HfNbN (hafnium niobium nitride) in Pmn2_1 | DFT-r2SCAN | E_f -1.2 eV per atom
Sr-Zn-In-Ga compound SrZn2InGa in I4mm | DFT-HSE06 (remark: doubtful: it includes the strain energy of another functional's geometry) | E_f -0.3 eV per atom